{"compound": "HfZrTi4N6", "space_group": "C2/m", "system": "Va_N^{0} (next to 1 Hf, 3 Ti and 2 Zr), 24-atom supercell, referenced to the pure elements", "method": "LDA", "remark": "doubtful: it includes the strain energy of another functional's geometry", "defect formation energy [eV]": 4.1}
{"compound": "HfReS2Se2", "space_group": "P-6m2", "system": "neutral Se vacancy, 24-atom cell, from the pure elements", "method": "LDA", "remark": "doubtful: it includes the strain energy of another functional's geometry", "defect formation energy [eV]": 2.7}
{"compound": "beta-V2N", "space_group": "P-31m", "system": "neutral N vacancy (site 2 of 2), 27-atom cell, N-rich", "method": "PBEsol", "remark": "doubtful", "defect formation energy [eV]": 3.8}
{"compound": "ordered Si0.75Ge0.25", "space_group": "Imm2", "system": "Si_i^{0}, supercell of 32 atoms, under silicon-rich conditions", "method": "rSCAN", "remark": "doubtful: it includes the strain energy of another functional's geometry", "defect formation energy [eV]": 3.7}
{"compound": "M'-YTaO4", "space_group": "P2/c", "system": "neutral Ta vacancy, 24-atom cell, from the pure elements", "method": "MACE-MPA-0 (machine-learned potential)", "defect formation energy [eV]": 17.2}
{"compound": "ordered Zr0.25Ti0.75Si2", "space_group": "C222", "system": "Va_Si^{0} (site 1 of 3), 24-atom supercell, referenced to the pure elements", "method": "SevenNet-l3i5 (machine-learned potential)", "defect formation energy [eV]": 1.6}
{"compound": "TaMoS3Se", "space_group": "P3m1", "system": "Mo_Se^{0}, 24-atom supercell, referenced to the pure elements", "method": "rev-vdW-DF2", "defect formation energy [eV]": 4.0}
{"compound": "C", "space_group": "R-3m", "system": "Va_C^{0} (site 2 of 2), 36-atom supercell, referenced to the pure elements", "method": "MACE-MPA-0 (machine-learned potential)", "remark": "doubtful: it includes the strain energy of another functional's geometry", "defect formation energy [eV]": 7.1}